According to HSE, a vacant boron site adjacent to hydrogen at an interstitial site (Va<sub>B</sub>–H<sub>i</sub>) in hexagonal boron nitride (remark: shallow levels aren't counted) has a highest stable charge of 0 e and a lowest stable charge of -2 e.
According to HSE, the (110) face of Sc<sub>2</sub>WO<sub>6</sub> [P4<sub>2</sub>/mnm] (top layer O, then 2 O, from the bulk band edges) has an electron affinity of 4.36 eV.
At the r²SCAN level, the (101) surface of SrPtZn [Pnma] (ending in Sr over SrPt) shows a tensile surface stress averaged over directions of 0.8 N/m.
At the r²SCAN level, substitutional lanthanum on the zirconium site adjacent to substitutional niobium on the zirconium site (LaZr–NbZr) in monoclinic zirconia [P2<sub>1</sub>/c] shows a lowest energy found relative to the nearest pair (charge 0, 4.56 Å apart) of 0.21 eV.
According to r²SCAN, the (010) face of Li<sub>2</sub>In [Cmcm] (top layer Li, then Li) has a work function of 2.77 eV.
At the r²SCAN level, the (101) face of Ca<sub>2</sub>MgPt<sub>2</sub> [Immm] (top layer a half layer of Mg, then Ca) shows a tensile surface stress averaged over directions of 1.5 N/m.
At the r²SCAN level, substitutional zirconium on the indium site adjacent to a vacant oxygen site (ZrIn–VO) in bixbyite indium oxide [Ia-3] shows a transition level above valence band (+3/+2) of 1.47 eV and a transition level above valence band (+2/+1) of 1.59 eV.
According to HSE, substitutional gallium on the hafnium site adjacent to substitutional titanium on the hafnium site (GaHf–TiHf) in HZO [Pc] (alloy with ordered site occupancy) has a binding energy (positive if they attract) (Ga_Hf(0) + Ti_Hf(0) → Ga_Hf–Ti_Hf(0)) of 0.29 eV, a binding energy (positive if they attract) (Ga_Hf(-1) + Ti_Hf(0) → Ga_Hf–Ti_Hf(-1)) of 0.19 eV, a binding energy (positive if they attract) (Ga_Hf(-1) + Ti_Hf(-1) → Ga_Hf–Ti_Hf(-2)) of -0.06 eV and a binding energy (positive if they attract) (Ga_Hf(-1) + Ti_Hf(-2) → Ga_Hf–Ti_Hf(-3)) of -0.16 eV.